[HSE06 hybrid DFT] BaZn2Bi2(100) surface (No. 139), 5.0 Å film (remark: doubtful: it includes the strain energy of another functional's geometry): surface energy σ = 0.5 J m⁻²
[PET-OMat-S (machine-learned potential)] YIr3B2 (No. 191): C44 = 126.6 GPa, Poisson's ratio (Voigt–Reuss–Hill average) = 0.300, longitudinal wave velocity of the polycrystalline aggregate = 5.322 km/s, aggregate shear-wave velocity V_S = 2.845 km/s, Debye temperature from elastic constants = 396.7 K
[r2SCAN-L] Ti3Sn (No. 221): DOS within ~0.4 eV of E_F = 1.463 states/eV per atom
[HSE12] Ti2TaRu4Al (No. 160), neutral V_Ta defect, 32-atom cell: DOS within ~0.4 eV of E_F = 0.338 states/eV per atom
[HSE06 hybrid DFT] SrZrPt2(110) surface (No. 123), 4.8 Å film: DOS within ~0.2 eV of E_F = 0.458 states/eV per atom
[optPBE-vdW] Cd7ZnO8 (P4/mmm), Sb substituting for Cd (site 3 of 4), 1 in 14: DOS within ~0.4 eV of E_F = 0.058 states/eV per atom
[HSE06 hybrid DFT] CdZn7O8 (No. 156), La_Cd defect, 1 in 4 (remark: doubtful: the k-mesh, or the interpolation on it, may be too coarse): calculated largest energy gap near the Fermi level = 1.130 eV
[HSE03+SOC] ScHf2Si2(100) surface (No. 127), 10.5 Å film: calculated band gap E_g = 0.0 eV